DFT results

Crystal; Space group; Functional; Result
Sc5ZrAs6; C2/m; r²SCAN; "Zr-site V_zz 0.15 ×10²¹ V/m²; EFG asymmetry (Zr) 0.29; magnitude of e²qQ/h at the Zr site 0.625 MHz; maximum zirconium nuclear quadrupole resonance (NQR) frequency 0.184 MHz"
CsRbSnTeS2; C2/m; r2SCAN+rVV10; "elastic stiffness C44 1.8 GPa; elastic stiffness C55 14.5 GPa; elastic stiffness C66 3.4 GPa; elastic stiffness C15 7.6 GPa; elastic stiffness C25 0.5 GPa; elastic stiffness C35 -4.8 GPa"
P2NHF4; P21/c; r2SCAN+rVV10; "P 3p orbital occupancy per atom 1.7; barycentre of the filled part of the P 3p band referenced to the valence band edge E_v -3.72 eV; N 2p orbital occupancy per atom 4.4; barycentre of the filled part of the N 2p band referenced to the valence band edge E_v -4.81 eV; H 1s orbital occupancy per atom 0.5; barycentre of the filled part of the H 1s band referenced to the valence band edge E_v -6.88 eV"
Na2TaNbTe4; P-6m2; r2SCAN+rVV10; V/N 25 Å^3/atom